Within optB88-vdW//rev-vdW-DF2, CH3CH2CH2CH3/Ru(10-15) (remark: the same calculation in rev-vdW-DF2 missed its lab check) is found to have an E_ads (negative if bound) of -0.81 eV and an E_form using CH4 gas and H2 gas as references of 1.15 eV.
Within detailed balance with unit sticking on r2SCAN+rVV10//rev-vdW-DF2, H2 adsorbed on Si-terminated ZrSi2(021) (axes c < a < b) (remark: the same calculation in rev-vdW-DF2 missed its lab check on binding energies) is found to have a log10(k_des/s⁻¹) at 200 °C of 13.7, a log10(k_des/s⁻¹) at 300 °C of 13.8 and a log10(k_des/s⁻¹) at 400 °C of 13.9.